1. gas-phase dissociation GaH2(NMe2)⁺ → GaH(NMe2)⁺ + H: ωB97M-V//ωB97X-D3(BJ) (remark: not checked against measurements) dissociation energy at 0 K 2.16 eV
2. gas-phase dissociation SiCl2(NMe2)2⁻ → SiCl(NMe2)2⁻ + Cl: ωB97M-V//ωB97X-D3(BJ) (remark: not checked against measurements; the ion is at best metastable; a dipole-bound anion wouldn't show in this basis) dissociation energy at 0 K 3.02 eV
3. gas-phase dissociation MoCl3(OEt)⁻ → MoCl2(OEt) + Cl⁻: ωB97M-V//ωB97X-D3(BJ) (remark: not checked against measurements) dissociation energy at 0 K 2.22 eV
4. dissociation of gaseous SnCl3⁺ into SnCl2 and Cl⁺: ωB97M-V//ωB97X-D3(BJ) (remark: not checked against measurements) dissociation energy at 0 K 6.16 eV
5. gas-phase dissociation InF3(NCMe)⁻ (in loosely held pieces) → InF3⁻ + MeCN, NCMe: acetonitrile: ωB97M-V//ωB97X-D3(BJ) (remark: not checked against measurements) dissociation energy at 0 K 0.61 eV
6. the gas-phase dissociation Ni(CO)3(NCMe)⁺ → Ni(CO)2(NCMe) + CO⁺, NCMe: acetonitrile: ωB97M-V//ωB97X-D3(BJ) (remark: not checked against measurements; far from the other functionals; the double hybrid and the other functionals disagree) dissociation energy at 0 K 8.64 eV
7. gas-phase dissociation SiF4(NMe3)⁻ (in loosely held pieces) → SiF3(NMe3)⁻ (as loosely held pieces) + F: ωB97M-V//ωB97X-D3(BJ) (remark: not checked against measurements; the ion is at best metastable; a dipole-bound anion wouldn't show in this basis) dissociation energy at 0 K 3.96 eV
8. the gas-phase dissociation AlH2(PH3)⁺ → AlH(PH3) + H⁺: ωB97M-V//ωB97X-D3(BJ) (remark: not checked against measurements) dissociation energy at 0 K 9.89 eV
9. dissociation of gaseous GeOI2⁺ into GeI2 and O⁺: ωB97M-V//ωB97X-D3(BJ) (remark: not checked against measurements) dissociation energy at 0 K 7.73 eV
10. gas-phase dissociation InMe2(Me-amd)⁺ → InMe2⁺ + Me-amd, Me-amd: N,N'-dimethylacetamidinato: ωB97M-V//ωB97X-D3(BJ) (remark: not checked against measurements) dissociation energy at 0 K 2.30 eV
11. dissociation of gaseous LuOF⁺ into LuF and O⁺: ωB97M-V//ωB97X-D3(BJ) (remark: not checked against measurements) dissociation energy at 0 K 10.35 eV
12. the gas-phase dissociation GaCl(OH2)⁻ (in loosely held pieces) → GaCl⁻ + H2O: ωB97M-V//ωB97X-D3(BJ) (remark: not checked against measurements) dissociation energy at 0 K 0.41 eV
13. gas-phase dissociation SnMe(OMe)2⁻ → Sn(OMe)2⁻ + CH3: ωB97M-V//ωB97X-D3(BJ) (remark: not checked against measurements) dissociation energy at 0 K 2.56 eV
14. gas-phase dissociation SiMe2(SiH3)⁺ → SiMe2 + SiH3⁺: ωB97M-V//ωB97X-D3(BJ) (remark: not checked against measurements) dissociation energy at 0 K 3.75 eV
15. dissociation of gaseous NCl2⁺ into NCl and Cl⁺: ωB97M-V//ωB97X-D3(BJ) (remark: not checked against measurements) dissociation energy at 0 K 4.95 eV
16. the gas-phase dissociation InMe(NH2)2⁺ → InMe(NH2) + NH2⁺: ωB97M-V//ωB97X-D3(BJ) (remark: not checked against measurements; a structure keeps a stray imaginary mode) dissociation energy at 0 K 6.11 eV
17. gas-phase dissociation InMe(OMe)2⁻ → InMe(OMe) + OCH3⁻: ωB97M-V//ωB97X-D3(BJ) (remark: not checked against measurements) dissociation energy at 0 K 2.55 eV
18. gas-phase dissociation GaMe2(SiMe3)⁺ → GaMe2 + SiMe3⁺: ωB97M-V//ωB97X-D3(BJ) (remark: not checked against measurements) dissociation energy at 0 K 1.56 eV
19. the gas-phase dissociation SnCl2(NMe2)⁺ → SnCl2⁺ + NMe2: ωB97M-V//ωB97X-D3(BJ) (remark: not checked against measurements) dissociation energy at 0 K 2.98 eV
20. unimolecular decomposition of the free NiF cation to F + Ni⁺: ωB97M-V//ωB97X-D3(BJ) (remark: not checked against measurements) dissociation energy at 0 K 2.77 eV
21. the gas-phase dissociation SnMe3(NEt2)⁻ → SnMe3 + NEt2⁻: ωB97M-V//ωB97X-D3(BJ) (remark: not checked against measurements; the ion is at best metastable) dissociation energy at 0 K 1.52 eV
22. gas-phase Cl-loss channel [AlCl(OH)]⁺ → [Al(OH)]⁺ + Cl: ωB97M-V//ωB97X-D3(BJ) (remark: not checked against measurements) dissociation energy at 0 K 4.44 eV
23. the gas-phase dissociation Ta(SH)4⁻ → Ta(SH)3⁻ (rearranged) + SH: ωB97M-V//ωB97X-D3(BJ) (remark: not checked against measurements; a ground state's spin is unsure; spin-contaminated) dissociation energy at 0 K 1.84 eV
24. gas-phase O-loss channel [AsOCl3]⁺ → [AsCl3]⁺ + O: ωB97M-V//ωB97X-D3(BJ) (remark: not checked against measurements) dissociation energy at 0 K 2.67 eV